First-principles data

| Formula | System | Theory | Remark | Result |
|---|---|---|---|---|
| clean (110) surface of tungsten | surface W atom (bonded to 10 W, and to O of the adsorbate; 0.1 Å above the adsorbate-free surface's top heavy atom) beside intact adsorbed SiMe3(OMe), coverage 0.88 per nm² | RPBE ΔSCF on r2SCAN+rVV10 geometries | its lab check passed, but had no case like this | W 4f7/2 binding energy (referenced to the Fermi level, calibrated to one measured line) 31.39 eV; W 4f7/2 CLS relative to the substrate component 0.00 eV |
| monoclinic HfO2(010) between W(110) electrodes with 5.6 more O per nm² | W atom (bonded to 14 W at 2.69 to 3.18 Å; 4.4 Å into the electrode from the electrode's outer plane) in a stack | r2SCAN ΔSCF | atoms' shifts narrowly missed their lab check; one small model of the interface | W 4f7/2 binding energy relative to the Fermi level, calibrated to one measured line 31.09 eV; EB(W 4f) − mean EB(W 4f, electrode interior) 0.00 eV |
| orthorhombic Hf0.5Zr0.5O2 sandwiched between W(001) electrodes with 6.0 additional O atoms/nm² | W atom (bonded to 1 H at 2.02 Å, 1 O at 2.05 Å and 8 W at 2.62 to 3.43 Å; bonded to the added H; in the electrode's outer plane that the polarization points towards) at H on O's site (1.1 Å outside the electrode's outer plane that the polarization points towards) in a stack | PBEsol ΔSCF on r2SCAN geometries | atoms' shifts narrowly missed their lab check; one small model of the interface; the stack has a lower, rebuilt form; includes a wider rearrangement of the stack | W 4f7/2 binding energy relative to the Fermi level, calibrated to one measured line 31.22 eV; W 4f core-level shift (CLS) referenced to the mean binding energy within the electrode in the absence of the defect 0.17 eV; initial-state part of ΔEB(W 4f) w.r.t. the mean EB of interior electrode sites with the defect absent 0.39 eV; final-state shift ΔE_final(W 4f) from the defect-free electrode-interior average -0.22 eV |
| bare Ru(0001) | W atom (in C10H24N3W; bonded to 3 N, and to Ru of the surface) of reacted W(NtBu)2(NMe2)2 (split into C10H24N3W (on Ru) and C2H6N (on Ru)), coverage 0.63 per nm² | r2SCAN ΔSCF on r2SCAN+rVV10 geometries | its lab check passed, but had no case like this; its calibration, in a metal, may not carry over; other products may be lower; less sure for a transition metal in a compound | W 4f7/2 binding energy (referenced to the Fermi level, calibrated to one measured line) 32.09 eV |